DFT results

Crystal  Symmetry  Case  Functional  Remark  Result
monoclinic NbW2Mo4  C2/m, no. 12  at a pressure of 4 GPa  r²SCAN  -  density of states within about 0.2 eV of the Fermi level 0.450 states/eV per atom
orthorhombic Zn5Ir6Al  Immm, no. 71  +2% axial strain in the [100] direction  r2SCAN+D3(BJ)-ATM  -  volume 14 Å³ per atom
monoclinic Cd2Ge3O8  C2/m, no. 12  -  PBEsol  doubtful  hole mass (harmonic mean over directions) 1.828 m_e
Mg2InAl2  P2/m  -  PET-MAD-S 1.6 (machine-learned potential)  -  volume 20 Å³ per atom
tetragonal Na2CdSnSe4  I-4, no. 82  -  PBEsol  -  volume 30 Å³ per atom
monoclinic AlGa3S4Br4  Cm, no. 8  -  HSE06+D3  -  computed band gap 3.5 eV
hexagonal CaPt3Si2  P6/mmm, no. 191  -  r²SCAN  -  density 11.11 g/cm³; mean distance to the nearest neighbour 2.606 Å; lattice constant a 5.579 Å; lattice constant c 3.779 Å; mean distance from the Pt site to its 8 nearest neighbours 2.636 Å
FeRhAl2  P4/mmm  -  PBEsol  -  longitudinal speed of sound in a polycrystal 7.068 km/s; transverse speed of sound in a polycrystal 4.052 km/s; elastic Debye temperature 580.9 K